Calculated properties

Fe4Pd3 (I4/mmm, tetragonal), with the lattice vectors of Fe4Co3 by DFT (r2SCAN) => net magnetic moment 1.79 μB/atom
UPt2 (Cmcm, orthorhombic) by hybrid DFT (HSE06) => net magnetic moment 0.72 μB/atom
C14H16Cu2N8S4 (P-1, triclinic), 2 GPa by HLE16 => net magnetic moment 0.05 μB/atom
GdAg2In (Fm-3m, cubic) by HISS => net magnetic moment 1.79 μB/atom
Hf4CrFe3 (P4/mmm, tetragonal) by DFT (LDA) => net magnetic moment 0.14 μB/atom
NaCrHfTe4 (Cm, monoclinic) by AM05 => net magnetic moment 0.43 μB/atom
Mn2Ti2CSi2 (I4/mmm, tetragonal) by hybrid DFT (HSE06) => net magnetic moment 1.07 μB/atom
Cu2MnSiS3Se (Cm, monoclinic) by revTPSS => net magnetic moment 0.62 μB/atom
RuRhNiCo (Cmm2, orthorhombic) by r2SCAN-L => net magnetic moment 0.86 μB/atom
BaAu2VSe4 (I222), spins alternating (110) planes by hybrid DFT (HSE06) => net magnetic moment 0.00 μB/atom
ordered Hf0.5Zr0.5Fe2 (F-43m, cubic), +1% uniaxial deformation along [001] by hybrid DFT (HSE06) => net magnetic moment 1.31 μB/atom
C10H22MnN4O16P4 (P-1, triclinic) by r2SCAN+rVV10+SOC => net magnetic moment 0.09 μB/atom
Co3Sn2AgIn2 (R3m) by r2SCAN+rVV10 => net magnetic moment 0.41 μB/atom
U2RuGa8 (P4/mmm), +1.6% uniaxial strain along [001] by hybrid DFT (HSE06) (remark: not the ground state; doubtful) => net magnetic moment 0.50 μB/atom
Co2NiPd (P2_1/m, monoclinic) by EV93 => net magnetic moment 1.13 μB/atom
TaMnSe5 (P2_1/m, monoclinic), (010)-layered antiferromagnetic order by BEEF-vdW => net magnetic moment 0.00 μB/atom
Co2NiAl (P4/mmm, tetragonal) by HSEsol => net magnetic moment 0.83 μB/atom
Ca2Co2N3 (C2/m, monoclinic) by DFT (r2SCAN) => net magnetic moment 0.47 μB/atom
CsCl-type cobalt monosilicide (Pm-3m, cubic), -1% uniaxial deformation along [111] by DFT (r2SCAN) => net magnetic moment 0.46 μB/atom
Ca2MnI6 (P-31m, trigonal), 1 GPa by DFT (LDA) => net magnetic moment 0.56 μB/atom
Sr2VO4 (I4/mmm, tetragonal), with the lattice vectors of Sr2SiO4 by DFT (r2SCAN) => net magnetic moment 0.14 μB/atom
Cr3GaTiSe8 (R3m, rhombohedral), collinear up-up-down state by hybrid DFT (HSE06) => net magnetic moment 0.23 μB/atom
VSn4Te10 (P-3m1, trigonal), -1% uniaxial deformation along [11-20] by HSE06+D3(BJ) => net magnetic moment 0.12 μB/atom
Ni2Co4Al3 (P-3m1) by r2SCAN+rVV10 => net magnetic moment 0.73 μB/atom
MnIn2SnO6 (R3, rhombohedral), under biaxial strain of -1.5% in the (10-10) plane by DFT (r2SCAN) => net magnetic moment 0.50 μB/atom
Co3Cu (P-6m2, hexagonal) by DFT-PBEsol => net magnetic moment 1.16 μB/atom
UCuSn (P63/mmc) by AM05 => net magnetic moment 0.80 μB/atom
CePt (Cmcm, orthorhombic) by DFT (LDA) => net magnetic moment 0.20 μB/atom
AgCo4Ni3 (P3m1, trigonal), under biaxial strain of -1.5% in the (0001) plane by DFT (r2SCAN) => net magnetic moment 1.13 μB/atom
Sr3Cr2N8 (R-3m, rhombohedral) by DFT (r2SCAN) => net magnetic moment 0.46 μB/atom
Ba2PtNiO6 (R-3, rhombohedral), with the lattice vectors of Sr2PtNiO6 by AM05 => net magnetic moment 0.17 μB/atom
CrPt6Cu (Fm-3m, cubic), 6 GPa by PBEsol+SOC => net magnetic moment 0.24 μB/atom